EAM (force field) run on CuAu3Ag8 (C2/m) finished: G_Hill = 36.44 GPa, Hill-averaged Young's modulus = 99.43 GPa, highest Γ-point phonon frequency of the simulation cell = 181.3 1/cm, νH = 0.364, polycrystalline P-wave velocity = 3.659 km/s, speed of sound (shear waves, polycrystal) = 1.691 km/s